{"compound": "pristine Co(0001)", "system": "W atom (in Cl4W; bonded to 4 Cl, and to 5 Co of the surface) of reacted WCl6 (split into Cl4W (on Co) and 2 × Cl (on Co)), adsorbed at an areal density of 1.19/nm²", "method": "r2SCAN+rVV10", "remark": "other products may be lower", "shortest W-Cl bond distance [Å]": 2.34, "longest W–Cl bond length [Å]": 2.43, "length of the shortest bond from tungsten to surface cobalt [Å]": 2.19, "d_max(W–Co_surf) [Å]": 3.05, "z − z(top heavy atom of the adsorbate-free surface) [Å]": 1.9}